Calculated properties

LAK on r2SCAN geometries run on amorphous InGaZnO4, H atom (neighbours In at 1.80 Å (which has 5 O), In at 2.25 Å (5 O), In at 2.35 Å (5 O); nearest O at 2.28 and 2.45 Å) at an O vacancy with one H 3.4 Å away (charge -1; as H on metal; the missing O was bonded to 3 In and 1 Ga; the metals nearest to the vacant site are Ga at 1.5 Å, Zn at 1.9 Å, Ga at 2.2 Å, Zn at 3.2 Å and Ga at 3.3 Å) (remark: such values missed their lab check, which had only other elements; a learned potential made the glass; metals trap two of the electrons, and in HSE06 such forms are almost never as stable as charge +1) finished: quadrupole coupling C_Q of ²H = 0.043 MHz, field-gradient asymmetry η = 0.13
r2SCAN+rVV10 run on single Si atom adsorbed on monolayer 1T-PtSe2 (remark: not checked against measurements; one such structure, met by chance) finished: adsorption energy from the free atom, once it has entered or rearranged the surface = -4.450 eV
HISS run on monoclinic HfO2 in P21/c, Sr on Hf's site next to interstitial Li, net spin 1 μB at charge +2 and 0 μB at charge +1 (remark: the carrier changes its orbital on the way; the host also self-traps holes; from an extrapolated curve; such barriers missed their lab check, and real ones can be far lower) finished: classical capture barrier from the configuration-coordinate curves (hole capture at charge +1) = 0.06 eV
LAK on r2SCAN geometries run on non-crystalline In–Ga–Zn oxide with [In]:[Ga]:[Zn] = 3:2:1, Ga atom (bonded to 4 O at 1.88 to 1.90 Å), melt-quench model no. 5, without defects (remark: such values missed their lab check; a learned potential made the glass) finished: quadrupole coupling C_Q of ⁷¹Ga = 12.7 MHz
r2SCAN+rVV10//rev-vdW-DF2 run on HCOOH* → COOH* + H* on Ir(111) precovered with 3.9 CO/nm², A = 1.03 nm² (remark: not checked against measurements) finished: reaction energy (each species adsorbed separately) = -0.64 eV
PBEsol on HSE06 geometries run on 4H-CSi, O on the C site next to Ti on the Si site, 4H polytype, charge -1, spin 1/2, on the hexagonal site of C and the quasi-cubic site of Si, about Cs symmetry, nucleus: Si with 4 C at 1.85 to 1.89 Å, 2.93 Å from the atom with the most spin, mean of 2 alike finished: net spin on the atom (in its Voronoi cell) = 0.020 electrons
r2SCAN run on In-Zn-O in the amorphous phase (In:Zn at. ratio 1:3), In atom (bonded to 6 O; 3.46 Å from the defect) at interstitial H (charge -1; as H on metal; nearest metals Zn at 1.6 Å, Zn at 1.7 Å, Zn at 2.0 Å, Zn at 2.6 Å and Zn at 3.4 Å) (remark: not checked against measurements; a learned potential made the glass; usually not the lowest form at this charge; without the cell's charged background, about 0.2 eV higher per unit of positive charge; with the core hole its sign may differ) finished: initial-state In 1s binding-energy shift (relative to its element's mean in the defect-free film) = -0.01 eV, initial-state In 1s binding-energy shift (relative to the same atom without the defect) = -0.17 eV
TASK on r2SCAN geometries run on bulk GaAs (F-43m) in which Hf substitutes for 6.25% of the Ga (N_Hf = 1.4×10²¹ cm⁻³), periodic dopants in the neutral charge state, lattice vectors of the r2SCAN-relaxed undoped host, spin-orbit effects omitted (remark: not checked against measurements) finished: dopant scattering potential for electrons (rms matrix element times cell volume, between states 1.11 Å⁻¹ apart and 0.41 eV from the band edge) = 71 eV Å³